{"formula": "gas-phase reaction Al(EtCp) → AlH + cyclo[C(CHCH3)CHCHCHCH]", "xc": "r2SCAN+rVV10//PBE0-D3(BJ)", "remark": "not checked against measurements", "reaction enthalpy at 298 K [kJ/mol]": 300.9}
{"formula": "homogeneous gas-phase protolytic reaction between RhCl(CO)2 and HI producing RhI(CO)2 and HCl", "xc": "ωB97M-V//ωB97X-D3(BJ)", "remark": "this method missed its lab check on transition metals' reaction enthalpies", "reaction enthalpy at 298 K [kJ/mol]": -28.0, "Gibbs energy of reaction at 100 °C and 1 bar [kJ/mol]": -26.6, "Gibbs energy of reaction at 200 °C and 1 bar [kJ/mol]": -26.1, "Gibbs energy of reaction at 300 °C and 1 bar [kJ/mol]": -25.6, "Gibbs energy of reaction at 400 °C and 1 bar [kJ/mol]": -25.0}